At the AM05 level, Ru2Zr (space group #194) shows a heat of formation of -0.36 eV/atom.
At the GGA-PBE level, Al4NiDy (space group #63) shows a heat of formation of -0.55 eV/atom.
At the r2SCAN meta-GGA level, VTaS5 (space group #107) (remark: doubtful: it includes the strain energy of another functional's geometry) shows a heat of formation of -0.53 eV/atom.
At the r2SCAN meta-GGA level, Nb4CN3 (space group #221) shows a heat of formation of -1.04 eV/atom.
According to SevenNet-l3i5 (machine-learned potential), ordered Mg0.25Zn0.75O (space group #156) has a heat of formation of -1.74 eV/atom.
According to DFT-LDA, ordered HfGa0.5Al0.5 (space group #65) has a heat of formation of -0.41 eV/atom.
At the r2SCAN meta-GGA level, CaSrAsBr (space group #123) shows a heat of formation of -1.77 eV/atom.
According to PET-OMAD-S (machine-learned potential), Ti3P2S3 (space group P-62m) has a heat of formation of -1.01 eV/atom.